Calculated properties

When Hf as a dilute alloying solute in LaAlGe (lanthanum aluminum germanide) in I4₁md, #109 is calculated with DFT (r2SCAN) (remark: it replaces La), the solution energy referenced to the solute chemical potential at saturation is 1.78 eV and the solute-induced volume change is -17.0 Å³ per solute atom.

We ran r²SCAN with HSE06 band edges on a F dopant on an O site in Cs₂C₂O₄ in P2₁/c, #14 (Wyckoff 4e, fractional coordinates (0.5, 0.15, 0.77), defect formation energy minimized over allowed chemical potentials) (remark: further charges may be stable) and found that its formation energy (E_F = E_g/2) is 2.27 eV.